Computed values

crystal & space group & method & result \\
\hline
orthorhombic ordered W0.5Mo0.5Ru2Ir & Amm2, #38 & HSE & density of states within about 0.2 eV of the Fermi level 0.369 states/eV per atom \\
cubic antiperovskite La3AlN & - & HSE & lowest optical phonon at the zone centre (negative if imaginary) 82.44 cm⁻¹ \\